Calculated properties

formula	symmetry	case	functional	remark	result
Cu (111), bare	-	reaction SiMe3(NMe2) → C5H14NSi* + H* (by C-H scission; SiMe3(NMe2) = (dimethylamino)trimethylsilane), 0.88 nm² surface unit cell	optB88-vdW//r2SCAN+rVV10	not checked against measurements	reaction energy (from the separated reactants to the adsorbed products) -0.17 eV
CHC_ads → C2_ads + H_ads on silicon-terminated Mo3Si(110)	-	-	harmonic transition-state theory on RPBE//rev-vdW-DF2	-	log10 of the forward rate constant in s⁻¹ (200 °C) 3.7; log10 of the forward rate constant in s⁻¹ (300 °C) 5.4; log10 of the forward rate constant in s⁻¹ (400 °C) 6.6; log10 of the backward rate constant in s⁻¹ (300 °C, per site at unit coverages) 9.8
low-density a-InGaZnO4 model with ρ = 5.53 g·cm⁻³	-	O atom (bonded to 1 In, 1 Ga and 1 Zn; 2.76 Å from the defect) at interstitial H (charge -1; as H on metal; nearest metals Zn at 1.6 Å, Zn at 1.7 Å, In at 2.3 Å, Ga at 3.3 Å and Zn at 3.5 Å)	LAK on r2SCAN geometries	such values missed their lab check; a learned potential made the glass; usually not the lowest form at this charge	quadrupole coupling C_Q of ¹⁷O 5.38 MHz
Si2N2O (disilicon dinitride oxide)	Cmc21, #36	Ni incorporated on the Si sublattice (NiSi), minimum-energy configuration at every charge state	DD-r2SCAN	the supercell may bias an open shell's anisotropy; not checked against measurements	slope of the formation energy with tensile biaxial strain in the (001) plane (charge -2, Fermi level at the valence band top) -248 meV/%; slope of the formation energy with tensile strain under uniaxial stress along [100] (charge -2, Fermi level at the valence band top) -143 meV/%
CH3F_ads → CH3_ads + F_ads on aluminum-terminated Al3Ti(110)	-	-	harmonic transition-state theory on rev-vdW-DF2	this method missed its lab check on barriers	log10 of the forward rate constant in s⁻¹ (200 °C) 7.9; log10 of the forward rate constant in s⁻¹ (300 °C) 8.8; log10 of the forward rate constant in s⁻¹ (400 °C) 9.4; log10 of the backward rate constant in s⁻¹ (300 °C, per site at unit coverages) -7.7; log10 of the reaction probability per collision from the gas (300 °C) -3.8
amorphous 5:1:6 indium-gallium-zinc oxide	-	O atom (bonded to 2 In and 1 Zn; 2.47 Å from the defect) at an O vacancy (charge +2; the missing O was bonded to 2 In and 2 Zn; nearest metals In at 2.2 Å, Zn at 2.2 Å, Zn at 2.2 Å, In at 2.3 Å and Zn at 3.6 Å)	DFT-r2SCAN	not checked against measurements; a learned potential made the glass; includes a lasting rearrangement of the glass; without the cell's charged background, about 0.2 eV higher per unit of positive charge; with the core hole its sign may differ	initial-state O 1s binding-energy shift (relative to its element's mean in the defect-free film) 0.21 eV; initial-state O 1s binding-energy shift (relative to the same atom without the defect) 0.58 eV
the gas-phase dissociative ionization e⁻ + Cu(O2CH) → Cu + O2CH⁺ (rearranged) + 2 e⁻	-	-	CCSD(T)//ωB97X-D3(BJ)	not checked against measurements	thermochemical threshold energy at 0 K 11.28 eV
LaAlO3 in non-crystalline form	-	reaction La-O + NH3 → La-NH2 + H-O of one molecule with one La-O bond, one representative site: d(La–O) = 2.45 Å, attacked La neighbors 6 O, leaving O neighbors 1 Al + 3 La, ∠La–O–X = 99°, 112°, 121° from this bond	PBE0-D3(BJ) on r2SCAN+rVV10 geometries	not checked against measurements; a learned potential made the glass; other bonds change too; the search is unsure in glasses with a metal	energy of the molecule beside the bond before it reacts (relative to the free gas and the empty glass) 1.68 eV
α-quartz silica	-	oxygen–silicon divacancy (VO–VSi), charge state -2	DFT-r2SCAN	such values missed their lab check	initial-state O 1s binding-energy shift from the perfect crystal (one atom 6.0 Å from the defect's centre) -0.70 eV
bare CoSi2(111), ending in a Si-Co-Si trilayer	-	surface Si atom (bonded to 3 Co and 3 Si, and to C of the adsorbate; level with the adsorbate-free surface's top heavy atom) beside intact adsorbed CH3, coverage 0.91 per nm²	r2SCAN on r2SCAN+rVV10 geometries	-	Bader charge of Si (ground state) 1.08 e; Bader charge of Si (with the core hole, counting its charge) 0.02 e
H-covered Ge0.875Sn0.125(001)-2×1, strained to the lattice of Ge (−1.9%)	-	reaction H* + H* → H2(g) (recombinative desorption) at the two atoms of one dimer (Ge-H and Ge-H), 2.56 nm² cell	rev-vdW-DF2//r2SCAN+rVV10	r2SCAN+rVV10 missed its lab check on barriers; one random arrangement of the alloy	activation barrier 1.79 eV; reverse barrier (from the adsorbed products) 1.02 eV
8-formula-unit anatase TiO2 cell containing 1 Ca_Ti and 1 oxygen vacancy (V_O)	-	minimum-energy configuration among those examined, no residual stress, sp. gr. Cm	DD-PBE0 on r2SCAN+rVV10 geometries	not checked against measurements; the anatase cell is probably only metastable	computed band gap 4.02 eV
HfZrO4 (HZO)	P-1, #2	Au incorporated on the Hf sublattice (AuHf), atomically ordered alloy, each species in equilibrium with its pure elemental phase	r2SCAN with HSE06 band edges	not checked against measurements	formation energy with Fermi level in mid gap 11.68 eV; most stable charge with Fermi level in mid gap -1 e
Si4O5N2 in non-crystalline form	-	reaction Si-N + HF → Si-F + H-N of one molecule with one Si-N bond, state: TS, site: one bond picked for low ETS, r = 1.62 Å, attacked Si coordination: 3 N + 1 O, leaving N coordination: 2 Si at 142° to the bond	r2SCAN+rVV10	a learned potential made the glass; the highest of 3 saddles; the attacked bond doesn't fully break; a higher saddle may lie on the way	Bader charge of the attacked Si 3.10 e; Bader charge of the leaving N -2.14 e; Bader charge of the molecule's F -0.80 e; Bader charge of the transferred H 0.60 e
atomic N adsorbed on bare Si(100), with buckled dimers (p(2×2))	-	coverage 0.85 per nm²	rev-vdW-DF2//r2SCAN+rVV10	the same calculation in r2SCAN+rVV10 missed its lab check	adsorption energy (negative if bound) -5.46 eV; adsorption energy (against half a free N2 molecule) -0.30 eV
SiF2 adsorbed on Ru(0001)	-	-	RPBE//rev-vdW-DF2	the same calculation in rev-vdW-DF2 missed its lab check	adsorption energy (negative if bound) -2.25 eV; formation energy (against HF(g), SiH4(g) and H2(g)) -3.14 eV
interstitial F in amorphous In-Ga-Zn oxide (In:Ga:Zn = 3:1:2)	-	charge -1, as a fluoride ion, with F bonded to Zn at 2.02 Å, Zn at 2.07 Å, In at 2.31 Å	DFT-r2SCAN	a learned potential made the glass	highest harmonic wavenumber of the defect's atoms, with the host held 384 cm-1; Bader charge of that F -0.81 e
Si adatom on the Pd/Si-terminated (10-10) surface of Fe2P-type Pd2Si	-	bulk-terminated, minimum-surface-energy termination	DFT-r2SCAN	not checked against measurements; the crystal distorts easily, so it may depend on the cell	magnitude of the saddle's imaginary frequency (across [001]) 2.7 THz
outward fluorine transport at the TiSi2(111) surface (C54 phase, Si termination)	-	axes a < b < c, the most weakly bound atom of an adsorbed layer of 4.4 F atoms/nm² (3 per cell), with the others left on the surface, from its most stable site 2.15 to 4.3 Å deep to that up to 2.15 Å deep	RPBE + harmonic transition-state theory on rescaled rev-vdW-DF2 geometries and vibrations	not checked against measurements; the clean surface is partly reconstructed; a lower route may have been missed	log10 of the rate constant in s⁻¹ (200 °C) 9.4; log10 of the rate constant in s⁻¹ (300 °C) 10.0; log10 of the rate constant in s⁻¹ (400 °C) 10.5
Sn(HO2)3(OH)3²⁻ ion in water solution	-	octahedral, singlet, ligand bound by 3 O, protonated at O ×3; ligand, in any protonation state: peroxide	B3LYP-D4/C-PCM with no outer waters	-	highest harmonic wavenumber 3795 cm-1
amorphous HfO2 on monolayer WS2	-	mean line of the regular W atoms inside the monolayer WS2 in a stack	PBEsol ΔSCF on HSE06+D3(BJ) geometries	one small model of the interface	core-level W 4f7/2 binding energy (from the valence band maximum of monolayer WS2, calibrated to one measured line) 31.61 eV
decomposition of surface-bound CH3C(C)CH2 to surface-bound CH2CC and CH3 on aluminum-terminated RuAl(100)	-	-	rev-vdW-DF2	a stray imaginary mode, so a lower structure may lie near	C-C distance in the transition state (breaking bond) 2.09 Å; magnitude of the transition state's imaginary frequency (rigid slab) 420 cm-1; net Bader charge on the adsorbate in the transition state -2.31 e; zero-point correction to the forward barrier -0.09 eV
Fe on Ga's site near the interface of amorphous SiO2 on amorphous InGaZnO4 (model 2)	-	4.1 Å into the amorphous InGaZnO4 from interface 1	TASK	one site in one model; the glass itself may hold the carrier; the same calculation in HSE06 missed its lab check	transition level above valence band of amorphous InGaZnO4 (+1/0) 0.02 eV
dissociation of adsorbed TiCl3 into adsorbed TiCl2 and Cl on the N/Ti-terminated TiN(100) surface	-	-	harmonic transition-state theory on optB88-vdW//rev-vdW-DF2	the same calculation in rev-vdW-DF2 missed its lab check on barriers	log10 of the forward rate constant in s⁻¹ (200 °C) 3.3; log10 of the forward rate constant in s⁻¹ (300 °C) 4.9; log10 of the forward rate constant in s⁻¹ (400 °C) 6.0; log10 of the backward rate constant in s⁻¹ (300 °C, per site at unit coverages) 8.9